compound	system	method	remark	binding energy (positive if bound) relative to 2 separate atoms of interstitial H 3.8 Å into the amorphous HfO2, Fermi level at the VBM of amorphous HfO2 [eV]
V_O + 2 H near the a-HfO2/a-SiO2 interface	1.2 Å into the amorphous HfO2 from interface 1	DFT (r2SCAN)	one site in one model; a nearby site is lower; a lower state of another sort isn't counted; a lower structure may be missing; the passivant doesn't stay bonded at the defect; not checked against measurements	-1.00